{"formula": "V_O near an interface of the Al-doped HfO2/SiO2/Si(001) stack", "case": "0.8 Å into the amorphous SiO2 from interface 2, the first interface of SiO2 with HfO2, total charge 0, reaction: Si-Si + H2 → Si-H + H-Si", "xc": "HSE", "remark": "one path at one site in one model; an end point may not be fully relaxed; may include a change elsewhere in the stack; not checked against measurements", "energy change from the isolated neutral site and gaseous H2 to the initial state [eV]": 0.19}
{"formula": "a regular Si-O bond near the interface of orthorhombic Hf0.5Zr0.5O2(100) on amorphous SiO2", "case": "0.1 Å into the amorphous SiO2 from interface 2, total charge 0, reaction: among the atoms of Si-O + H2, a step that breaks Si-O and H-H and forms Zr-O, Si-H and O-H", "xc": "RPBE", "remark": "one path at one site in one model; not checked against measurements", "energy change from the isolated neutral site and gaseous H2 to the initial state [eV]": 0.05, "E_FS − E(site⁰) − E(H2, gas) [eV]": 2.08}
{"formula": "O vacancy near the amorphous SiO2/β-Ga2O3(-201) interface", "case": "2.9 Å into the β-Ga2O3 from interface 1, total charge 0, reaction: the O vacancy + H2 → 2 H on its cations", "xc": "HISS", "remark": "one path at one site in one model; not checked against measurements", "energy change from the isolated neutral site and gaseous H2 to the initial state [eV]": 0.33, "energy at the top of the minimum-energy path relative to the unreacted neutral site and isolated H2 [eV]": 0.82, "E_FS − E(site⁰) − E(H2, gas) [eV]": -0.92}
{"formula": "regular Sn-O bond near the interface of amorphous SiO2 on rutile SnO2(101)", "case": "0.8 Å into the rutile SnO2 from interface 1, total charge 0, reaction: Sn-O + H2 → Sn-H + H-O", "xc": "r2SCAN+rVV10", "remark": "one path at one site in one model; the bonds that change differ from those named; not checked against measurements", "energy change from the isolated neutral site and gaseous H2 to the initial state [eV]": 1.79, "energy at the top of the minimum-energy path relative to the unreacted neutral site and isolated H2 [eV]": 2.49, "E_FS − E(site⁰) − E(H2, gas) [eV]": 0.95}
{"formula": "regular Si-O bond near the interface of SiO2-covered Si0.5Ge0.5(001) strained to the Si lattice constant", "case": "0.8 Å into the amorphous SiO2 from interface 1, total charge 0, reaction: Si-O + H2 → Si-H + H-O", "xc": "r2SCAN+rVV10", "remark": "one path at one site in one model; not checked against measurements", "energy change from the isolated neutral site and gaseous H2 to the initial state [eV]": -0.12, "energy at the top of the minimum-energy path relative to the unreacted neutral site and isolated H2 [eV]": 2.95, "E_FS − E(site⁰) − E(H2, gas) [eV]": 2.25}
{"formula": "regular Si–N bond near the Si3N4/Al0.25Ga0.75N interface on the polar faces", "case": "1.1 Å into the amorphous Si3N4 from interface 2, the N face, (000-1), of Al0.25Ga0.75N against Si3N4, total charge 0, reaction: Si-N + H2 → Si-H + H-N", "xc": "HISS", "remark": "one path at one site in one model; the bonds that change differ from those named; not checked against measurements", "energy change from the isolated neutral site and gaseous H2 to the initial state [eV]": 0.15, "energy at the top of the minimum-energy path relative to the unreacted neutral site and isolated H2 [eV]": 2.48, "E_FS − E(site⁰) − E(H2, gas) [eV]": 0.04}